{"compound": "MgO", "space_group": "Fm-3m", "system": "B on Mg's site next to Sc on Mg's site, in its lowest form at each charge", "method": "DD-r²SCAN", "remark": "the supercell may bias an open shell's anisotropy; not checked against measurements", "minimum dE_f/dε over defect orientations for biaxial tensile strain in the (001) plane, q = +1, EF at the VBM [meV/%]": -96, "upper bound over defect orientations of the formation energy change per unit tensile biaxial strain in the (001) plane, charge +1, Fermi level at VBM [meV/%]": -75, "strain derivative of the defect formation energy for uniaxial stress along [110] (tensile strain positive), charge state +1, EF at the VBM, minimum over defect orientations [meV/%]": -79, "max. dE_f/dε over orientations (uniaxial stress ∥ [110], tensile ε > 0, q = +1, EF = E_VBM) [meV/%]": -11}
{"compound": "cubic yttrium oxide", "system": "(Al_Y–F_O) defect complex, charge-state-specific ground-state geometry", "method": "DD-r²SCAN", "remark": "the supercell may bias an open shell's anisotropy; not checked against measurements", "lower bound over defect orientations of the formation energy change per unit tensile biaxial strain in the (001) plane, defect charge 0 [meV/%]": 90, "upper bound over defect orientations of the formation energy change per unit tensile biaxial strain in the (001) plane, defect charge 0 [meV/%]": 113, "lowest slope of formation energy vs. tensile strain among defect orientations, uniaxial stress along [110], charge 0 [meV/%]": 15, "maximum ∂E_form/∂ε over orientations, uniaxial tension along [110] with lateral relaxation, charge state 0 [meV/%]": 66}
{"compound": "alpha-alumina", "space_group": "R-3c, rhombohedral", "system": "(Ge_Al–V_Al) defect complex, charge-state-specific ground-state geometry", "method": "DFT (r2SCAN)", "remark": "the supercell may bias an open shell's anisotropy; not checked against measurements", "dΔE_f/dε for (001) in-plane biaxial strain (positive in tension), q = -1, εF = 0 at the VBM [meV/%]": -103, "strain derivative of the defect formation energy for uniaxial stress along [100] (tensile strain positive), charge state -1, EF at the VBM, minimum over defect orientations [meV/%]": -46, "max. dE_f/dε over orientations (uniaxial stress ∥ [100], tensile ε > 0, q = -1, EF = E_VBM) [meV/%]": -25}
{"compound": "β-gallium oxide", "space_group": "C2/m, monoclinic", "system": "(Mg_Ga–Si_Ga) defect complex, charge-state-specific ground-state geometry", "method": "hybrid DFT (HSE06)", "remark": "the supercell may bias an open shell's anisotropy; not checked against measurements", "dΔE_f/dε for (001) in-plane biaxial strain (positive in tension), q = +1, εF = 0 at the VBM [meV/%]": 1, "strain coefficient of the formation energy for uniaxial stress along [100], tension positive, charge state q = +1, EF = VBM [meV/%]": -8}